First-principles data

Compound	Symmetry	Functional	Result	experimental value
NiSi4	R-3m, rhombohedral	r2SCAN	density 3.68 g/cm³; energy above competing phases 103 meV/atom; cohesive energy 4.77 eV/atom; states at Fermi level 0.30 per eV per atom	-
NiPtZn2	Pmmm	r2SCAN	density 12.35 g/cm³; energy above competing phases 20 meV/atom; cohesive energy 3.75 eV/atom; states at Fermi level 0.23 per eV per atom	-
Mo4ReP5	P-6m2	r2SCAN	density 8.39 g/cm³; energy above competing phases 37 meV/atom; cohesive energy 5.29 eV/atom; states at Fermi level 0.35 per eV per atom	-
LiRhAl2	Fm-3m, cubic	r2SCAN	density 5.05 g/cm³; energy above competing phases -30 meV/atom; cohesive energy 4.29 eV/atom; states at Fermi level 0.35 per eV per atom	-
modified-fluorite ruthenia	-	r2SCAN	density 7.76 g/cm³; energy above competing phases 74 meV/atom; cohesive energy 5.11 eV/atom; states at Fermi level 0.41 per eV per atom	RuO2 (P42/mnm): density 7 g/cm³, cohesive energy 5.02 eV per atom (heats of formation)
RbAgTe	P6_3/mmc, hexagonal	r2SCAN+rVV10	density 5.32 g/cm³; energy above competing phases -41 meV/atom; cohesive energy 2.91 eV/atom	-
Na4CuAuSb2	C2/m	r2SCAN+rVV10	density 5.08 g/cm³; energy above competing phases 8 meV/atom; cohesive energy 2.70 eV/atom	-
Bi	Fm-3m	r2SCAN	density 11.08 g/cm³; cohesive energy 1.98 eV/atom; states at Fermi level 0.697 per eV per atom	Bi (R-3m): cohesive energy 209.2 kJ/mol (enthalpy of atomisation at 298 K); Bi (native bismuth, R-3m): density 9.8 g/cm³